Simulation summary

[PBE] cubic TiW2Re (Fm-3m, No. 225): net magnetization = 0.00 μB/atom